Simulation summary

Task: estimate the r2SCAN + spin-orbit coupling + Boltzmann transport result for CaAg₂ intermetallic in Imma (remark: the same calculation in r2SCAN missed its lab check).
Answer: ρa(295 K), phonon-limited 5.75 uOhm cm, phonon-limited electrical resistivity along b at 295 K 10.6 uOhm cm, ρc(295 K), phonon-limited 8.09 uOhm cm and average electrical resistivity over crystal directions at 295 K, phonon scattering only 7.66 uOhm cm